Calculated properties

Nb7Ta4 (P-1) | BEEF-vdW | N(E) within ~0.4 eV of E_F: 1.431 states/eV per atom
WTi2IrO8 (Cmm2), at 20 GPa | r²SCAN | N(E) within ~0.4 eV of E_F: 0.197 states/eV per atom